DFT results

At the r2SCAN+rVV10 level, the point defect Mn_Al in Al4Sb3As [P-43m] (alloy with ordered site occupancies) shows a Bader charge of the Mn atom (defect charge 0) of 0.80 e and a Bader charge of the Mn atom (defect charge -1) of 0.82 e.
According to r²SCAN, the point defect Mn_Ti in PZT 50/50 (Pb2ZrTiO6) [R3m] has a Bader charge of the Mn atom (defect charge +3) of 2.10 e, a Bader charge of the Mn atom (defect charge 0) of 2.02 e, a Bader charge of the Mn atom (defect charge -1) of 1.84 e and a Bader charge of the Mn atom (defect charge -2) of 1.54 e.